Computed values

orthorhombic AgBa2Sr (010) surface [Pnma], 5.5 Å thick layer by BLYP (remark: doubtful: it includes the strain energy of another functional's geometry) → surface energy 0.4 J/m2
CaAuIn [Pnma], (100) surface, 10.9 Å film by HSE06 (remark: doubtful: it includes the strain energy of another functional's geometry) → surface energy 0.9 J/m2
tetragonal Ag3Hf2Ni (110) surface [P4mm], 9.7 Å thick layer by PET-OMat-S (machine-learned potential) → surface energy 1.3 J/m2
BaAuO2 [C2/m], (110) surface, 14.7 Å film by SevenNet-0 (machine-learned potential) → surface energy 0.6 J/m2
hexagonal AlC2SiTi4 (11-20) surface [P-6m2], 6.1 Å thick layer by N12 (remark: doubtful: it includes the strain energy of another functional's geometry) → surface energy 2.6 J/m2
InAlAsSb [R3m], (11-20) surface, 6.5 Å film by LDA (remark: doubtful: it includes the strain energy of another functional's geometry) → surface energy 0.6 J/m2
hexagonal TeZn (11-20) surface [P6_422], 7.1 Å thick layer by HSE06 → surface energy 0.3 J/m2; vs measured: TeZn (F-43m): surface energy = 0.56 J/m² ((110) face, fracture energy, fracture experiments)
monoclinic Br5K2Sb (001) surface [C2], 15.7 Å thick layer by LDA (remark: doubtful: it includes the strain energy of another functional's geometry) → surface energy 0.1 J/m2
MgCd5Te6 [Cm], (010) surface, 6.9 Å film by r²SCAN+D3(BJ)-ATM → surface energy 0.4 J/m2
RhCo2NiAl4 [R-3m], (10-10) surface, 4.7 Å film by HSE06 (remark: doubtful: it includes the strain energy of another functional's geometry) → surface energy 2.3 J/m2
YCo2Si2 [I4/mmm], (100) surface, 7.7 Å film by r2SCAN → surface energy 2.3 J/m2
orthorhombic CdMgS2 (010) surface [Pna2_1], 12.2 Å thick layer by PBEsol → surface energy 0.5 J/m2
rhombohedral Fe2LaSi (11-20) surface [R-3m], 4.0 Å thick layer by r²SCAN+rVV10 → surface energy 1.7 J/m2
cubic AlIrLiTa (110) surface [F-43m], 19.4 Å thick layer by vdW-DF-C09 (remark: doubtful: it includes the strain energy of another functional's geometry) → surface energy 2.8 J/m2
rhombohedral AlAs3Ga3Sb (11-20) surface [R3m], 8.2 Å thick layer by PBEsol → surface energy 0.6 J/m2
hexagonal CuFe3Sc2 (10-10) surface [P6_3/mmc], 8.3 Å thick layer by r2SCAN → surface energy 1.8 J/m2
Zr4CN [I41md], (110) surface, 10.8 Å film by HSE06 (remark: doubtful: it includes the strain energy of another functional's geometry) → surface energy 2.5 J/m2
orthorhombic Ge2NiRuTi2 (100) surface [Pmn2_1], 7.6 Å thick layer by HSE03 (remark: doubtful: it includes the strain energy of another functional's geometry) → surface energy 2.2 J/m2
orthorhombic Ga2In3P5 (100) surface [Imm2], 8.0 Å thick layer by PET-MAD-S 1.6 (machine-learned potential) → surface energy 0.7 J/m2
tetragonal Ga5PtRh4 (101) surface [P4/mmm], 8.6 Å thick layer by r²SCAN+SOC (remark: doubtful: it includes the strain energy of another functional's geometry) → surface energy 1.9 J/m2
hexagonal Mg3PtRu2Sn3 (10-10) surface [P-62m], 12.9 Å thick layer by r2SCAN → surface energy 1.1 J/m2
RuCo6 [R-3], (10-11) surface, 4.1 Å film by r²SCAN+rVV10 (remark: doubtful: it includes the strain energy of another functional's geometry) → surface energy 3.0 J/m2
tetragonal In2PtSc (100) surface [I4/mmm], 4.5 Å thick layer by LDA (remark: doubtful: it includes the strain energy of another functional's geometry) → surface energy 1.2 J/m2
rhombohedral In2O3 (11-20) surface [R-3], 5.5 Å thick layer by r²SCAN+D3(BJ)-ATM → surface energy 1.4 J/m2
rhombohedral HgO2Sr (11-20) surface [R-3m], 11.5 Å thick layer by PBEsol → surface energy 0.5 J/m2
monoclinic Pb4S2Se3Sn (010) surface [Cm], 4.2 Å thick layer by PBEsol → surface energy 0.3 J/m2
tetragonal Ag2Cu3 (101) surface [P4/nmm], 11.3 Å thick layer by HSE06 (remark: doubtful: it includes the strain energy of another functional's geometry) → surface energy 1.1 J/m2
monoclinic Al2CFe2La2 (010) surface [C2/m], 10.5 Å thick layer by r2SCAN → surface energy 1.7 J/m2
β-CNb2 (10-10) surface [P-31m], 15.6 Å thick layer by PBEsol → surface energy 3.3 J/m2
ScRh4Ga3 [R-3m], (10-10) surface, 5.0 Å film by r2SCAN → surface energy 1.9 J/m2
tetragonal Pd4Sc5Zn (110) surface [P4/mmm], 4.6 Å thick layer by r2SCAN → surface energy 1.3 J/m2
IrBiSe [P213], (001) surface, 9.4 Å film by r2SCAN → surface energy 0.9 J/m2